Simulation summary

Q: What does r²SCAN+D3(BJ)-ATM give for a neutral N monovacancy (V$_\text{N}$) (next to 3 In and 3 Sc) in In$_{2}$N$_{6}$Sc$_{3}$Y (#164) (36 atoms per supercell, pure elements as reference)?
A: The formation energy is 2.75 eV.

Task: estimate the LDA result for the (11-20) surface of RbBrF2 (R-3m) (9.1 Å film).
Answer: calculated band gap 2.84 eV

Task: estimate the HSE06 result for a vanadium-for-Y substitution in yttrium tetraboride (#127) (1 out of 8).
Answer: density of states within about 0.4 eV of the Fermi level 0.115 states/eV per atom, spin polarisation near the Fermi level 14.56 %, net spin moment of the cell 2.001 μB and largest spin moment on one atom 2.364 μB

Q: What does HSE06+D3(BJ) give for neutral Te on the Se site (Te$_\text{Se}$) (site 3 of 3) in MoSe$_{3}$TeTi (#156) (24 atoms per supercell, pure elements as reference) (remark: doubtful: it includes the strain energy of another functional's geometry)?
A: The formation energy is 0.61 eV.

Task: estimate the r2SCAN result for the (110) surface of Zr2Pt2AlBi (I-42d) (6.7 Å film).
Answer: mean distance to the nearest neighbour 2.623 Å, distance between the film's outermost nuclei 5.072 Å and shortest distance between two atoms 2.508 Å

Task: estimate the r²SCAN+D3(BJ) result for neutral S on the Sn site (S$_\text{Sn}$) (site 1 of 2) in PtS$_{8}$Sn$_{2}$Ti (#10) (24 atoms per supercell, pure elements as reference).
Answer: formation energy 3.24 eV

Task: estimate the LDA result for Ga$_{3}$In$_{5}$S$_{8}$ (#8) (remark: doubtful: it includes the strain energy of another functional's geometry).
Answer: energy of mixing from GaS and InS in the P63/mmc structure 17.42 meV/atom

Task: estimate the r2SCAN result for neutral Co on the Ru site (Co$_\text{Ru}$) in AlCCo$_{2}$Ru (#123) (supercell size: 30 atoms).
Answer: density of states within about 0.4 eV of the Fermi level 0.445 states/eV per atom, spin polarisation near the Fermi level -5.81 %, net spin moment of the cell 11.17 μB and largest spin moment on one atom 1.077 μB

Task: estimate the OFR2 result for a neutral Ga monovacancy (V$_\text{Ga}$) (site 4 of 6) in AlGa$_{6}$Sb$_{7}$ (#1) (supercell size: 28 atoms).
Answer: calculated widest gap near the Fermi level 0.275 eV and calculated gap between filled and empty levels 0.000 eV

Task: estimate the EV93 result for a neutral O monovacancy (v$_\text{O}$) (4-fold site) in NbO$_{4}$V (#187) (supercell size: 24 atoms).
Answer: density of states within about 0.4 eV of the Fermi level 0.541 states/eV per atom, spin polarisation near the Fermi level 16.45 %, net spin moment of the cell 3.542 μB and largest spin moment on one atom 1.201 μB

Q: What does HSE06 give for a Pd-for-Mg substitution (Pd$_\text{Mg}$) in wurtzite-derived Mg$_{2}$N$_{3}$P (1 out of 12)?
A: The lattice constant a is 9.781 Å, the lattice constant b is 5.693 Å, the lattice constant c is 4.651 Å, the mean distance from the doped site to its 4 nearest neighbours is 2.138 Å and the change in volume per atom is 0.431 %.

Q: What does BEEF-vdW give for BiLa$_{2}$Te$_{2}$Y (#5)?
A: The volume is 34.0 Å³/atom.